cubic Mn3Ir (Pm-3m); LDA (remark: doubtful); total magnetic moment per atom: 0.00 μB per atom
monoclinic PtSTe (Pm), P_Te defect (site 1 of 4), 1 in 8; r2SCAN+D3(BJ); substitution energy: 0.10 eV